First-principles data

At the GGA-PBEsol level, ZrNb2CN2 (space group C2/m) shows a mean density of states in a window of roughly ±0.4 eV centred on EF of 0.399 states/eV per atom.